bare Si(111), with adatoms and rest atoms (2×2), surface Si atom (bonded to 3 Si, and to Br of the adsorbate; 0.2 Å above the adsorbate-free surface's top heavy atom) beside reacted HBr (split into Br (on Si) and H (on Si)), coverage 0.65 per nm² / PBEsol ΔSCF on r2SCAN+rVV10 geometries (remark: its lab check passed, but had no case like this; the real surface's full reconstruction is left out; other products may be lower) / binding energy E_b of the silicon 2p3/2 level with respect to the vacuum level of the surface without adsorbates (calibrated to one measured line) 105.06 eV / E_B(Si 2p3/2) − E_B(substrate Si 2p3/2) 0.83 eV